DFT results

The Ge(Si) defect in hexagonal HfBeSi (P63/mmc) (1 of 24 replaced) was studied in r²SCAN, where its substitution energy equals 0.30 eV.
The Mo(Zr) defect (3-fold site) in hexagonal Zr3C2Sn (P63/mmc) (1 of 18 replaced) was studied in r2SCAN+SOC (remark: doubtful), where its substitution energy equals 2.21 eV.
Within PBEsol, the Sb(Sn) defect in rhombohedral Sn2Pd4ScY (R-3m) (1 of 8 replaced) is found to have a substitution energy of 0.07 eV.
Ge substituting for Sb (next to 4 Ga) in InGaPSb (P-4m2) (1 in 8) was studied in SOGGA, where its substitution energy equals 0.34 eV.
Within vdW-DF3-opt2, Li substituting for Ag in SrAgZn2In (C2) (1 in 5) is found to have a substitution energy of 0.20 eV.
The Zn(Fe) defect in tetragonal FeTa4P (P4/mcc) (1 of 4 replaced) was studied in HSE06, where its substitution energy equals -0.53 eV.
Within r2SCAN+rVV10, the Sb(Si) defect (site 2 of 2) in monoclinic Ni2Pt4GeSi2 (Pm) (1 of 8 replaced) is found to have a substitution energy of 1.94 eV.
The Mo(Ga) defect (site 2 of 2) in monoclinic Ga4CaO7 (C2/c) (1 of 16 replaced) was studied in r²SCAN, where its substitution energy equals 3.18 eV.
The Li(Pb) defect (site 3 of 4) in monoclinic Pb8S6SeTe (P2/m) (1 of 16 replaced) was studied in r²SCAN, where its substitution energy equals -0.40 eV.
The Se(Te) defect (site 4 of 4) in orthorhombic TiGeTe4 (Cmc21) (1 of 24 replaced) was studied in rev-vdW-DF2 (remark: doubtful: it includes the strain energy of another functional's geometry), where its substitution energy equals -0.36 eV.
The Fe(Sc) defect in thortveitite (Sc2Si2O7) (1 of 8 replaced) was studied in PBEsol, where its substitution energy equals 6.75 eV.
Within PET-MAD-S 1.6 (machine-learned potential), the Br(S) defect in orthorhombic CuAgS (Cmcm) (1 of 8 replaced) is found to have a substitution energy of 0.76 eV.
The Se(P) defect (next to 2 Al and 2 Ga) in monoclinic Al3GaP2Sb2 (Cm) (1 of 12 replaced) was studied in r2SCAN+SOC (remark: doubtful), where its substitution energy equals 0.36 eV.
The W(V) defect in tetragonal VTi3C2N2 (P4/mmm) (1 of 4 replaced) was studied in PET-OMAD-S (machine-learned potential), where its substitution energy equals 1.20 eV.
The Au(Pd) defect (14-fold site) in orthorhombic Pd3B (Pnma) (1 of 24 replaced) was studied in LDA (remark: doubtful: it includes the strain energy of another functional's geometry), where its substitution energy equals 0.53 eV.
Within rMS-RPBEl, the P(O) defect (5-fold site) in cubic ZrMg6O8 (Fm-3m) (1 of 32 replaced) (remark: doubtful: it includes the strain energy of another functional's geometry) is found to have a substitution energy of 6.68 eV.